r2SCAN+rVV10 run on 1,2,4-triazole adsorbed on amorphous SiO2 with 4.1 F per nm², molecular adsorption, coverage 0.69 nm⁻² (remark: one small patch, and a learned potential made the glass; the surface is metastable, as it has a lower form) finished: deformation energy of the surface = 1.13 eV, deformation energy of the adsorbate = 0.04 eV, interaction energy of the deformed adsorbate and surface = -1.81 eV, nonlocal dispersion term of the adsorption energy = -0.24 eV